Computed values

RPA@PBEsol gives V3CrPt4 (I4/mmm) (remark: doubtful: it includes the strain energy of another functional's geometry) a ΔH_mix relative to VPt (P4/mmm) and CrPt (P4/mmm) of 1.965 meV/atom.